With HSE, we obtain for Ca2MgTaO6 [P21/c] a sizes of the largest moments within atomic spheres (O) of 0.24 μB.

Calculations on Li3Mg2UO6 [C2/m] with HSE yield a sizes of the largest moments within atomic spheres (U) of 0.87 μB.

With HSE, we obtain for Cr3B7O13Br [F-43c] a sizes of the largest moments within atomic spheres (Cr) of 3.17 μB.

With HSE, we obtain for NiCoF4 [Cmmm] a sizes of the largest moments within atomic spheres (Co) of 2.65 μB and a sizes of the largest moments within atomic spheres (Ni) of 1.76 μB.

With HSE, we obtain for C7H8CuN4S2 [P-1] a sizes of the largest moments within atomic spheres (Cu) of 0.59 μB.

With HSE, we obtain for C10H17Cl3CuN4O [P-1] a sizes of the largest moments within atomic spheres (Cu) of 0.67 μB.

With HSE, we obtain for CsWCl6 [C2/c] a sizes of the largest moments within atomic spheres (W) of 0.60 μB.

With HSE, we obtain for CaFeTeO6 [P-31c] a sizes of the largest moments within atomic spheres (Fe) of 3.37 μB and a sizes of the largest moments within atomic spheres (O) of 0.11 μB.

Calculations on K2PbUBr8 [P2/m] with HSE yield a sizes of the largest moments within atomic spheres (U) of 1.94 μB.

Calculations on CsCeSn2Cl8 [P-1] with HSE yield a sizes of the largest moments within atomic spheres (Ce) of 0.98 μB.

With HSE, we obtain for InCrF5 [Immm] a sizes of the largest moments within atomic spheres (Cr) of 3.10 μB.

With HSE, we obtain for AlTiV2O6 [R3] a sizes of the largest moments within atomic spheres (V) of 2.01 μB and a sizes of the largest moments within atomic spheres (Ti) of 0.13 μB.

Calculations on Rb2FeNpO6 [Fm-3m] with HSE yield a sizes of the largest moments within atomic spheres (Fe) of 4.07 μB.

With HSE, we obtain for Sr2FeSbO6 [P21/c] a sizes of the largest moments within atomic spheres (Fe) of 4.05 μB.

With HSE, we obtain for CsMo2O2(PO4)(P2O7) [P2/c] a sizes of the largest moments within atomic spheres (Mo) of 0.42 μB.

With HSE, we obtain for Mg2CoBr6 [P-31m] a sizes of the largest moments within atomic spheres (Co) of 2.69 μB.